First-principles data

At the r2SCAN level, the (21$\bar{3}$1) surface of CaIr$_3$B$_2$ [P6/mmm] shows a work function Φ of 4.1 eV. According to r2SCAN, YIn$_3$Se$_6$ [R3] has a shear modulus μ of 19 GPa and a Young's modulus of 53 GPa. At the BEEF-vdW level, boron trioxide-II (compare: structure) shows an energy of formation ΔE$_f$ at the BEEF-vdW level of -2.294 eV/atom, a σ(ΔE$_f$) over the BEEF-vdW ensemble of 0.222 eV/atom, an ensemble standard deviation of the energy relative to the lower-energy structure reported in its trial of 44 meV per atom and a proportion of the ensemble in which it is energetically favoured over the lower-lying structure from its trial report of 6 %. Experimentally, B2O3 (phase not stated) has a formation enthalpy of -302 kcal/mol (298 K, crystalline). At the HSE06 level, layered LiRhO$_2$ [R$\bar{3}$m] shows a calculated VBM–CBM gap of 3.4 eV. According to r2SCAN+rVV10, the (102) surface of ordered AlSb$_{0.5}$P$_{0.5}$ [I$\bar{4}$2d] has a γ$_{surf}$ of 0.9 J/m2. According to derived from the RPA on a second structure type (on r2SCAN's orbitals), half-Heusler ScPdBi [F$\bar{4}$3m] has an absolute energy difference with respect to the PbFCl-type polymorph in the random-phase approximation of 125 meV per atom. According to r2SCAN+U, CsFeF$_3$ [C2/c] has a heat of formation of -2.8 eV/atom. At the r2SCAN level, Sc$_5$Sb$_3$S [P6$_3$/mcm] shows a shear modulus μ of 53 GPa and a Young's modulus of 132 GPa. According to r2SCAN+rVV10, ordered Pd$_2$Sn$_{0.5}$Si$_{0.5}$ [Pnma] has a bulk elastic modulus of 167 GPa. According to r2SCAN, the (31-1) surface of Sc2CuSi2 [C2/m] has a γ$_{surf}$ of 1.5 J/m2. According to r2SCAN, the (114) surface of CaSc$_2$F$_8$ [I$\bar{4}$2m] has a γ$_{surf}$ of 0.6 J/m2. According to r2SCAN+rVV10, the (001) surface of CNS$_2$F$_5$ [P$\bar{1}$] has a γ$_{surf}$ of 0.1 J/m2. At the r2SCAN level, Ba$_2$CaOsO$_6$ [Fm$\bar{3}$m] shows a maximum atomic magnetic moment μ$_{max}$ of 0.90 μ_B, a magnetic polarization J of 0.16 T, a magnitude of the spin polarisation of the Fermi-level density of states of 100 % and a magnetic energy difference ΔE = E$_{other}$ − E$_{FM}$ (lowest-energy other order) of 5 meV per magnetic atom. At the r2SCAN level, Ba$_4$ZnSi$_3$ [Amm2] shows a total magnetic moment per atom of 0.0 μB/atom. According to r2SCAN, Na$_2$AgP [Cmcm] has an atomic volume of 21 Å³/atom. According to r2SCAN+rVV10, iron mononitride (FeN) [F$\bar{4}$3m] has a heat of formation of -0.2 eV/atom.